ZnBi2GeO6 (#146) was studied in PBEsol, where its lowest optical phonon at the zone centre (negative if imaginary) equals 89.27 cm⁻¹. TlNa2AgO2 (#107) was studied in r2SCAN+D4, where its lowest optical phonon at the zone centre (negative if imaginary) equals 43.82 cm⁻¹.